Computed values

With SOGGA, we obtain for CGeSi3 (Imm2) a volume per atom of 15.7 Å³/atom.

With PBEsol, we obtain for the (110) surface of Sr2P (Fd-3m) (11.0 Å film) a density of states within about 0.2 eV of the Fermi energy of 0.406 states/eV per atom.

Calculations on the AuLiS2 (110) surface (C2/m) (12.6 Å thick layer) with r2SCAN yield a theoretical Eg (direct) of 0.555 eV.

Calculations on a (0001)-oriented film of PdRh (~9 Å slab cut parallel to {0001} of the hexagonal parent structure, with Au occupying the outermost Pd sites) with LDA yield an electron work function of 5.40 eV.

With rVV10, we obtain for Co2S25 (P1) (middle impurity pair) a pair association energy (negative favors association) of -1.756 eV.

With r2SCAN+D3(BJ), we obtain for AgBr6Pd (C2/m) a length of lattice vector a of 6.580 Å, a lattice parameter b of 10.73 Å, a lattice constant c of 6.702 Å, a mass density of 5.052 g cm⁻³, a nearest-neighbor distance averaged over all atoms of 2.512 Å and a mean interatomic distance between silver and its 4 nearest neighbouring atoms of 2.613 Å.

With vdW-DF-cx, we obtain for the point defect Nb_Y in AlB2-type B2Y (1 of 18 replaced) a density of states within about 0.4 eV of the Fermi energy of 0.327 states/eV per atom.

With rMS-RPBEl, we obtain for the point defect N_S (next to 1 Ga and 3 Rh) in GaRh5S8 (F222) (1 of 16 replaced) a density of states within about 0.4 eV of the Fermi energy of 0.386 states/eV per atom.

With PBEsol, we obtain for Sb substituting for Pt in PtTe2 (P-3m1) (1 in 9) (remark: doubtful: it relaxed to a cell whose proportions differ from the given one's by over 8%) a density of states within about 0.4 eV of the Fermi energy of 0.405 states/eV per atom.

Calculations on Se6TiZr2 (P-31m) with rVV10 yield a formation energy from the elements of -1.22 eV/atom.

With HSEsol, we obtain for a (11-20)-oriented film of FrLuSe2 (ca. 8 Å thick, in the ordered crystal's own setting, outermost Fr sites occupied by Tl) a theoretical electronic band gap of 2.21 eV.

Calculations on the point defect Cd_Mo in MoO3-II (1 of 8 replaced) with LDA yield a total spin magnetic moment of the cell of 4 μ_B and a max. atomic spin moment ms of 1.496 μ_B.

Calculations on the AuCuGe2Sr (100) surface (I-4m2) (8.7 Å thick layer) with r2SCAN (remark: doubtful) yield a density of states within about 0.2 eV of the Fermi energy of 0.382 states/eV per atom.

With HSEsol, we obtain for the Al2Fe3Ge (10-10) surface (P6_3/mmc) (8.4 Å thick layer) a density of states within about 0.2 eV of the Fermi energy of 0.237 states/eV per atom, a spin polarization near the Fermi level of -4.88 % and a max. atomic spin moment ms of 2.932 μ_B.

With r2SCAN+SOC, we obtain for In substituting for Zn (site 3 of 3) in Zn7Al (P-6m2) (1 in 21) a density of states within about 0.4 eV of the Fermi energy of 0.243 states/eV per atom.

With PBEsol, we obtain for the point defect Pd_Cu in Ba2CuO3 (Immm) (1 of 5 replaced) a density of states within about 0.4 eV of the Fermi energy of 0.121 states/eV per atom.

With LAK, we obtain for the neutral point defect Rb_Cs in CsRbTe (P4/nmm) (24 atoms per supercell, pure elements as reference) (remark: doubtful: it includes the strain energy of another functional's geometry) a formation energy E_f of 0.05 eV.

With v2-sregTM, we obtain for SmC3O6H3 (R3m) a density of states within about 0.4 eV of the Fermi energy of 0.324 states/eV per atom, a spin polarization near the Fermi level of 99.84 % and a max. atomic spin moment ms of 4.903 μ_B.

Calculations on the point defect Gd_La in AuIn8La2 (P4/mmm) (1 of 8 replaced) with PBEsol yield a density of states within about 0.4 eV of the Fermi energy of 0.469 states/eV per atom, a spin polarization near the Fermi level of -7.77 %, a total spin magnetic moment of the cell of 6.891 μ_B and a max. atomic spin moment ms of 7.011 μ_B.

Calculations on the point defect Al_Si in AsS2Sc4Si (P2/m) (1 of 4 replaced) with PBEsol yield a density of states within about 0.4 eV of the Fermi energy of 0.343 states/eV per atom.

With SG4, we obtain for the AuCs2CuSe2 (010) surface (C2/m) (10.8 Å thick layer) a VBM depth below vacuum of 2.07 eV.

Calculations on the point defect Al_Ge in Ge3Y5 (P6_3/mcm) (1 of 12 replaced) with PBEsol yield a density of states within about 0.4 eV of the Fermi energy of 0.675 states/eV per atom.

With r2SCAN, we obtain for CuInMg2S4 (I-42m) (remark: doubtful) a hole effective mass (harmonic mean over directions) of 0.819 m_0.

Calculations on the point defect Pd_Pt (next to 5 Pt, 8 Sc and 1 Zn) in Pt4Sc5Zn (P4/mmm) (1 of 16 replaced) with r2SCAN yield a density of states within about 0.4 eV of the Fermi energy of 0.574 states/eV per atom.